We ran DFT (PBEsol) on FeNi2Cu (P4/mmm) and found that its phonon-limited resistivity at 300 K along the best direction is 2.86 μΩ cm, its mean spin polarisation of a current that phonons alone scatter is 90 %, its size of the mean spin polarisation of a current that phonons alone scatter is 90 % and its largest spin polarisation along any direction of a current that phonons alone scatter is 90 %.
We ran DFT (LDA) on NaPt2Si2 (I4/mmm) and found that its net moment is 0.00 μB per atom.
We ran r²SCAN's bands fitted to HSE06's (with spin-orbit coupling) on KBaSb (F-43m) (temperature: 900, bands: hse06, carriers: holes, doping: 19) and found that its band gap of the bands used, in HSE06 with spin-orbit coupling is 1.65 eV.
We ran r²SCAN+rVV10 on CuAu-ordered InAlAs2 (P-4m2) and found that its shear modulus is 35 GPa and its Young's modulus is 91 GPa.